Computed values

antimony(III) telluride (Sb2Te3) (Immm, no. 71) | DFT-r2SCAN | average DOS within approximately ±0.2 eV of the Fermi level: 0.624 states/eV per atom
CuPt-ordered In0.5Ga0.5Sb, (11-20) facet, thickness t = 6.6 Å | DFT-PBEsol | average DOS within approximately ±0.2 eV of the Fermi level: 0.083 states/eV per atom
Fe2Co3Ga (P4/mmm), (110) surface, 6.0 Å film | DFT-PBEsol (remark: doubtful) | average DOS within approximately ±0.2 eV of the Fermi level: 0.753 states/eV per atom
PbTaS2 (P63/mmc, no. 194), (11-20) facet, thickness t = 8.4 Å | r²SCAN+SOC (remark: doubtful) | average DOS within approximately ±0.2 eV of the Fermi level: 0.567 states/eV per atom